Ta2Hf3S5Se5 (space group P3m1, trigonal), neutral Cu interstitial, supercell size: 45 atoms / rVV10 / DOS within ~0.4 eV of EF 0.386 states/eV per atom
Ta5NbRh2 (space group P-4m2) / AM05 / DOS within ~0.4 eV of EF 0.716 states/eV per atom
AuLaSi (space group P-6m2, hexagonal), Sr-on-La substitution, substituted fraction x = 1/8 / r2SCAN / DOS within ~0.4 eV of EF 0.550 states/eV per atom
Al7Ni3CoRh3 (space group P1, triclinic) / r²SCAN+rVV10 / DOS within ~0.4 eV of EF 0.483 states/eV per atom
CuY2Se (space group P21/m, monoclinic), neutral Y interstitial, supercell size: 32 atoms / r²SCAN+SOC / DOS within ~0.4 eV of EF 0.580 states/eV per atom
Zn3AuNiPtZr3 (space group P3, trigonal), neutral Au on the Zr site, supercell size: 27 atoms / HSE06 / DOS within ~0.4 eV of EF 0.475 states/eV per atom
Pd2Au2Cu (space group C2/m) / HSE06 / DOS within ~0.4 eV of EF 0.246 states/eV per atom
NbPdGe (space group P-62m), neutral Pd-on-Ge antisite (next to 3 Nb and 6 Pd), 27-atom cell / HSE06 / DOS within ~0.4 eV of EF 0.468 states/eV per atom
AlGa7N5As3 (space group P1, triclinic), P-on-N substitution (site 3 of 5), substituted fraction x = 1/10 / WC / DOS within ~0.4 eV of EF 0.085 states/eV per atom
ZnSrSi (space group P63/mmc, hexagonal) / r2SCAN / DOS within ~0.4 eV of EF 0.220 states/eV per atom
GaNi3La2Ge4 (space group P-4m2, tetragonal), neutral Ge interstitial, supercell size: 30 atoms / r²SCAN+rVV10 / DOS within ~0.4 eV of EF 0.364 states/eV per atom
In (space group I4/mmm), Ni substituting for In, 1 in 32 / TM / DOS within ~0.4 eV of EF 0.462 states/eV per atom
Al5Mo (space group P6322, hexagonal), W-on-Mo substitution, substituted fraction x = 1/6 / r2SCAN / DOS within ~0.4 eV of EF 0.182 states/eV per atom
MoTiCN (space group P63mc, hexagonal), P-on-N substitution, substituted fraction x = 1/8 / HSE06 / DOS within ~0.4 eV of EF 0.248 states/eV per atom / electron spin polarization in an energy window around EF 18.30 % / net spin magnetisation per cell 8.904 μB / largest single-site spin moment (m_max) 0.544 μB
Sc10Sb3Te3 (space group P-62m, hexagonal), Lu-on-Sc substitution (next to 3 Sb, 2 Sc and 3 Te), substituted fraction x = 1/20 / HSE06 / DOS within ~0.4 eV of EF 0.578 states/eV per atom
NiAs-type niobium monosulfide (space group P63/mmc, hexagonal), W-on-Nb substitution, substituted fraction x = 1/24 / GFN1-xTB (tight binding) / DOS within ~0.4 eV of EF 1.688 states/eV per atom
Pt3Rh2Ir2Fe2 (space group Cm, monoclinic) / PBEsol (remark: not the ground state) / DOS within ~0.4 eV of EF 1.165 states/eV per atom / electron spin polarization in an energy window around EF 3.85 % / largest single-site spin moment (m_max) 2.820 μB / E_mix (ref. Fe2Ir4Pt3 and Fe2Rh4Pt3, both C2/m) -3.009 meV/atom
Ir2Ru7Nb3 (space group P-4m2, tetragonal) / HSE12s / DOS within ~0.4 eV of EF 0.798 states/eV per atom
Pt7In3 (space group P-1) / HSE06 / DOS within ~0.4 eV of EF 0.385 states/eV per atom
Al2Cu2NbTa (space group Amm2, orthorhombic), neutral Nb on the Al site (next to 2 Al, 4 Cu, 3 Nb and 3 Ta), supercell size: 36 atoms / r2SCAN (remark: doubtful: the average over energy may be far from the value at the Fermi level itself, and can even change the other way) / DOS within ~0.4 eV of EF 0.618 states/eV per atom
Au5Ca4Si3 (space group Cm, monoclinic), neutral Au vacancy defect (site 3 of 5), supercell size: 36 atoms / r2SCAN (remark: doubtful: the average over energy may be far from the value at the Fermi level itself, and can even change the other way) / DOS within ~0.4 eV of EF 0.308 states/eV per atom
GaZnZr4 (space group P4/mcc, tetragonal), neutral Zn on the Zr site, supercell size: 24 atoms / r²SCAN+D3(BJ)-ATM (remark: doubtful: the average over energy may be far from the value at the Fermi level itself, and can even change the other way) / DOS within ~0.4 eV of EF 0.985 states/eV per atom
NiCo3P4 (space group Pm, monoclinic) / r²SCAN+rVV10 / DOS within ~0.4 eV of EF 0.506 states/eV per atom
SnRh2Sc (space group P4/mmm, tetragonal) / WC / DOS within ~0.4 eV of EF 0.577 states/eV per atom
Ti4C3O (space group Cmmm, orthorhombic), neutral O vacancy defect, supercell size: 32 atoms / PBEsol / DOS within ~0.4 eV of EF 0.309 states/eV per atom
Sc3Fe2Co7 (space group R-3m), Os substituting for Fe, 1 in 6 / r2SCAN / DOS within ~0.4 eV of EF 0.799 states/eV per atom / electron spin polarization in an energy window around EF -54.42 % / net spin magnetisation per cell 39.34 μB / largest single-site spin moment (m_max) 2.713 μB
TaVRh6 (space group P4/mmm), neutral V vacancy, 32-atom cell / r2SCAN / DOS within ~0.4 eV of EF 0.740 states/eV per atom
Ni2CuAl4 (space group C2/m), Fe substituting for Ni (site 2 of 2), 25% Fe / HSEsol / DOS within ~0.4 eV of EF 0.211 states/eV per atom
Rh2CuO4 (space group Fd-3m, cubic), neutral Rh vacancy defect, supercell size: 28 atoms / AM05 / DOS within ~0.4 eV of EF 0.858 states/eV per atom / net spin magnetisation per cell 0.008 μB / largest single-site spin moment (m_max) 0.001 μB
CuAl2O4 (copper aluminate) (space group I41/amd, tetragonal), Se-on-Cu substitution, substituted fraction x = 1/4 / SCAN+rVV10 / DOS within ~0.4 eV of EF 0.257 states/eV per atom / electron spin polarization in an energy window around EF -78.37 % / net spin magnetisation per cell 1.003 μB / largest single-site spin moment (m_max) 0.314 μB
GaRh2BaAs (space group I4mm, tetragonal), Sn-on-Ga substitution, substituted fraction x = 1/5 / PBEsol / DOS within ~0.4 eV of EF 0.413 states/eV per atom
W3As5Br (space group C2/m, monoclinic), two dopants in close proximity / PBEsol / DOS within ~0.4 eV of EF 0.445 states/eV per atom / E(pair) − E(isolated defects) -1.470 eV